DFT results

- C54H58Ge2 [P-1, No. 2]: r²SCAN+D3(BJ) hole conductivity effective mass (directional harmonic mean) 1.590 m_e
- C8H8OSe2 [P-1, No. 2]: PBEsol+D3(BJ) hole conductivity effective mass (directional harmonic mean) 2.530 m_e
- ordered RbSr0.5Ca0.5As0.5P0.5 [Pm, No. 6]: r²SCAN+D3(BJ) hole conductivity effective mass (directional harmonic mean) 1.121 m_e
- Si5H10N2Te2 [C2/c], at 6 GPa: rVV10 hole conductivity effective mass (directional harmonic mean) 0.780 m_e
- MgScAlTe4 [I-4, No. 82], +1% axial strain in the [110] direction: r2SCAN meta-GGA (remark: doubtful) hole conductivity effective mass (directional harmonic mean) 0.978 m_e
- ordered AgAl0.5Ga0.5O2 [P2/m, No. 10]: DFT (PBEsol) (remark: doubtful) hole conductivity effective mass (directional harmonic mean) 0.734 m_e
- K2Ga2As3 [P2_1/c, No. 14], +2.25% axial strain in the [100] direction: r2SCAN meta-GGA hole conductivity effective mass (directional harmonic mean) 0.398 m_e, strain energy E_s 2.834 meV atom⁻¹, applied uniaxial stress (σ > 0 for tension) 1.527 GPa
- C10H18Br2N4S2Sn [P-1], -1.2% uniaxial strain along [010]: r²SCAN+rVV10 (remark: doubtful: the cell's symmetry or starting geometry may have kept it from a lower structure) hole conductivity effective mass (directional harmonic mean) 3.398 m_e